First-principles data

RPBE predicts that aluminium nitride (#216) (sheared along [1-10] on (111), cell otherwise free to relax) has a shear component of the Cauchy stress at an imposed shear strain of 1.4% of 1.17 GPa, a shear component of the Cauchy stress at an imposed shear strain of 3.5% of 2.88 GPa, a shear component of the Cauchy stress at an imposed shear strain of 7% of 5.52 GPa, a shear component of the Cauchy stress at an imposed shear strain of 10.5% of 7.75 GPa, a shear component of the Cauchy stress at an imposed shear strain of 14% of 9.51 GPa and a shear component of the Cauchy stress at an imposed shear strain of 17.5% of 10.8 GPa. ωB97M-V//ωB97X-D3(BJ) predicts that the gas-phase dissociative ionization e⁻ + Hf(OMe)4(PMe3) → Hf(OMe)3(PMe3) + OCH3⁺ (rearranged) + 2 e⁻ (remark: not checked against measurements) has a thermochemical threshold at 0 K of 12.21 eV.